Simulation summary

crystal; symmetry; case; theory; result; experiment
wurtzite aluminum monophosphide(11-20) slab; P6₃mc; 9.7 Å thin film; PBE0@PBE; IP 6.62 eV; -
Ta₂O₅ (ditantalum pentoxide); Cmmm; N_O defect (site 1 of 3), 20% N substitution; PBEsol; "computed maximum bandgap in the neighbourhood of the Fermi energy 0.798 eV; computed energy gap between occupied and unoccupied states 0.000 eV"; Ta2O5 (phase not stated): band gap = 4.0 eV (n-type)